Calculated properties

Calculations on an O atom (bonded to 1 Ga and 3 Zn; 3.10 Å from the defect) at an O vacancy (charge 0; the missing O was bonded to 2 In, 1 Ga and 1 Zn; nearest metals Ga at 1.4 Å, In at 2.0 Å, Zn at 2.5 Å, In at 2.7 Å and Zn at 3.2 Å) in amorphous InGaZnO4 (a-InGaZnO4) with r2SCAN (remark: not checked against measurements; a learned potential made the glass; with the core hole its sign may differ) yield an initial-state ΔBE(O 1s) vs. the O mean in the defect-free film of 0.20 eV and an O 1s binding energy shift without final-state effects, relative to the same atom in the absence of the defect of -0.26 eV.